DFT results

When orthorhombic K5VO4F2 in Amm2 is calculated with r2SCAN shifted to the HSE06 gap, the refractive index n along [100] at λ = 589 nm is 1.62, the real part of the refractive index for E ∥ b at 589 nm is 1.62 and the refractive index n in the crystallographic c direction at λ = 589 nm is 1.63. We ran r2SCAN shifted to the HSE06 gap on triclinic NaAg4F7 in P1 and found that its refractive index at 32° from [001] at a wavelength of 589 nm is 2.82, its index of refraction at 589 nm along a principal axis tilted 48° from b is 1.86 and its refractive index n at 37° from [100] (λ = 589 nm) is 3.52. When rhombohedral Np3CmO8 in R-3m is calculated with r2SCAN shifted to the HSE06 gap, the ordinary refractive index at 589 nm is 1.45 and the refractive index n in the crystallographic c direction at λ = 589 nm is 2.59. We ran r2SCAN+rVV10 shifted to the HSE06 gap on monoclinic Ba3Al2S6 in C2/c and found that its refractive index at 12° from [001] at a wavelength of 589 nm is 2.17, its real part of the refractive index for E ∥ b at 589 nm is 2.20 and its refractive index n at 10° from [100] (λ = 589 nm) is 2.23. We ran r2SCAN shifted to the HSE06 gap on monoclinic CaUMo4O16 in P2/c and found that its real part of the refractive index for E ∥ b at 589 nm is 2.14, its index of refraction at 589 nm approximately perpendicular to the bc-plane is 2.16 and its refractive index at 10° from [001] at a wavelength of 589 nm is 2.17. We ran r2SCAN shifted to the HSE06 gap+SOC on tetragonal Fr2IF in P4/nmm and found that its ordinary refractive index at 589 nm is 1.75 and its refractive index n in the crystallographic c direction at λ = 589 nm is 1.74. We ran r2SCAN shifted to the HSE06 gap on LiSrGaN2 in C2/m and found that its refractive index at 36° from [001] at a wavelength of 589 nm is 2.37, its real part of the refractive index for E ∥ b at 589 nm is 2.38 and its refractive index n at 38° from [100] (λ = 589 nm) is 2.39. We ran r2SCAN shifted to the HSE06 gap on monoclinic Na2Cu(CO3)(SO4) in P2_1/m and found that its real part of the refractive index for E ∥ b at 589 nm is 1.48, its index of refraction at 589 nm approximately perpendicular to the bc-plane is 1.57 and its refractive index at 6° from [001] at a wavelength of 589 nm is 1.68. We ran r2SCAN shifted to the HSE06 gap on orthorhombic Zn2NBr in Pna2_1 and found that its refractive index n along [100] at λ = 589 nm is 2.17, its real part of the refractive index for E ∥ b at 589 nm is 2.22 and its refractive index n in the crystallographic c direction at λ = 589 nm is 2.22. When rhombohedral Na2BiGaBr6 in R3 is calculated with r2SCAN shifted to the HSE06 gap+SOC, the ordinary refractive index at 589 nm is 2.51 and the refractive index n in the crystallographic c direction at λ = 589 nm is 2.54. When orthorhombic SrCaMnS3 in Pnma is calculated with r2SCAN shifted to the HSE06 gap, the refractive index n along [100] at λ = 589 nm is 2.35, the real part of the refractive index for E ∥ b at 589 nm is 2.37 and the refractive index n in the crystallographic c direction at λ = 589 nm is 2.33. We ran r2SCAN shifted to the HSE06 gap on tetragonal KMgCl2F in P4/mmm and found that its ordinary refractive index at 589 nm is 1.64 and its refractive index n in the crystallographic c direction at λ = 589 nm is 1.58. We ran r2SCAN shifted to the HSE06 gap on HoZn3P3 in P63/mmc and found that its ordinary refractive index at 589 nm is 4.03 and its refractive index n in the crystallographic c direction at λ = 589 nm is 4.05. When triclinic C15H15AsMoO3Si in P-1 is calculated with r2SCAN+rVV10 shifted to the HSE06 gap, the refractive index n at 46° from [100] (λ = 589 nm) is 2.03, the index of refraction at 589 nm along a principal axis tilted 25° from b is 2.12 and the refractive index at 34° from [001] at a wavelength of 589 nm is 2.15. When PdSO3 in P21/m is calculated with r2SCAN+rVV10 shifted to the HSE06 gap, the refractive index n at 41° from [100] (λ = 589 nm) is 1.86, the real part of the refractive index for E ∥ b at 589 nm is 2.24 and the refractive index at 12° from [001] at a wavelength of 589 nm is 2.77. We ran r2SCAN shifted to the HSE06 gap on orthorhombic Na2Se3 in Pnma and found that its refractive index n along [100] at λ = 589 nm is 3.67, its real part of the refractive index for E ∥ b at 589 nm is 1.94 and its refractive index n in the crystallographic c direction at λ = 589 nm is 3.07. We ran r2SCAN shifted to the HSE06 gap on CuU3O10 in P-1 and found that its index of refraction at 589 nm along a principal axis tilted 36° from b is 2.12, its index of refraction at 589 nm along a principal axis tilted 54° from b is 2.15 and its refractive index at 26° from [001] at a wavelength of 589 nm is 2.28. We ran r2SCAN shifted to the HSE06 gap on tetragonal Ca2CoH5 in I4mm and found that its ordinary refractive index at 589 nm is 2.78 and its refractive index n in the crystallographic c direction at λ = 589 nm is 2.31. We ran r2SCAN+rVV10 shifted to the HSE06 gap on orthorhombic Rb5AmO4 in Pmmn and found that its refractive index n along [100] at λ = 589 nm is 1.93, its real part of the refractive index for E ∥ b at 589 nm is 1.98 and its refractive index n in the crystallographic c direction at λ = 589 nm is 1.95. We ran r2SCAN+rVV10 shifted to the HSE06 gap on C9H11Cl3N2O5 in P-1 and found that its refractive index n at 26° from [100] (λ = 589 nm) is 1.58, its refractive index at 30° from [001] at a wavelength of 589 nm is 1.86 and its index of refraction at 589 nm along a principal axis tilted 26° from b is 1.90. We ran r2SCAN shifted to the HSE06 gap on monoclinic LiNbSiO5 in C2/c and found that its n(589 nm) for E ⊥ bc is 1.90, its real part of the refractive index for E ∥ b at 589 nm is 1.94 and its refractive index n in the crystallographic c direction at λ = 589 nm is 2.03. We ran r2SCAN shifted to the HSE06 gap+SOC on rhombohedral K4La3BiS8 in R-3m and found that its ordinary refractive index at 589 nm is 2.53 and its refractive index n in the crystallographic c direction at λ = 589 nm is 2.31. When rhombohedral CsRhTe2 in R-3m is calculated with r2SCAN+rVV10 shifted to the HSE06 gap, the ordinary refractive index at 589 nm is 4.18 and the refractive index n in the crystallographic c direction at λ = 589 nm is 3.35. When monoclinic K2Al(CO3)(PO4) in P2_1/m is calculated with r2SCAN shifted to the HSE06 gap, the real part of the refractive index for E ∥ b at 589 nm is 1.50, the refractive index n at 13° from [100] (λ = 589 nm) is 1.54 and the refractive index at 11° from [001] at a wavelength of 589 nm is 1.57.